First-principles data

crystal & symmetry & theory & theoretical minimum direct energy gap [eV] \\
\hline
rubidium ruthenium fluoride (Rb6RuF12) & R-3 & DFT-HSE06 & 0.12 \\